PBEsol+DMFT gives Cs2KPdCl5F (Cm, No. 8) a maximum long-time d-shell magnetic moment in the paramagnetic phase of 0.686 μ_B and a largest instantaneous d-shell magnetic moment of 1.162 μ_B.
HISS gives Cs5AuCl4 (I4/mmm) a calculated smallest direct gap of 3.154 eV.
DFT (r2SCAN) predicts that NbMoN (Pmn2_1, No. 31) has a formation energy from the elements of -0.7 eV/atom.
DFT-PBEsol gives Gd3ScN (Pm-3m, No. 221) (remark: without LO-TO splitting) a highest-frequency Γ mode without LO–TO splitting of 292 cm⁻¹.
DFT (r2SCAN) gives Pb2AlTaO6 (Fm-3m, No. 225) (remark: without LO-TO splitting) a highest-frequency Γ mode without LO–TO splitting of 836 cm⁻¹.
r2SCAN+D3(BJ) gives C4O6 (P2_1/c, No. 14) (8 GPa) (remark: without LO-TO splitting) a highest-frequency Γ mode without LO–TO splitting of 1928 cm⁻¹.
DFT-PBEsol predicts that barium thioaluminate (Ama2, No. 40) has a V/N of 26 Å3/atom.
DFT-PBEsol gives La2PtNiB2N2 (P-4m2, No. 115) an electrical resistivity at 300 K of 27 μΩ·cm.
r2SCAN+D4 gives RbK2Cu3AsP (R3m, No. 160) (remark: doubtful) an average electron effective mass of 0.37 m_0.
DFT (r2SCAN) predicts that Li2GaScO4 (I-4, No. 82) has an average electron effective mass of 0.54 m_0.
hybrid DFT (HSE06) predicts that Au3InAl2 (P4/mmm, No. 123) has a V/N of 18 Å3/atom.
HSE06+D3(BJ) gives indium arsenide (P4/nmm, No. 129) a softest optical mode frequency at q = 0 (negative if unstable) of 59.05 cm⁻¹.